First-principles data

crystal  space group  system  functional  result
Sc3Zr  P63/mmc  -  TM  DOS near E_F (about ±0.2 eV) 1.857 states/eV per atom
Ti6V7  R-3m  -  r2SCAN  DOS near E_F (about ±0.4 eV) 1.810 states/eV per atom
Ni1 V1(100) surface  P4/nmm, no. 129  d_slab = 8.8 Å  PET-OMat-S (machine-learned potential)  surface energy σ 2.70 J/m²
Ag1 O2 Sb1  P21/m, no. 11  -  SevenNet-l3i5 (machine-learned potential)  bulk modulus 25 GPa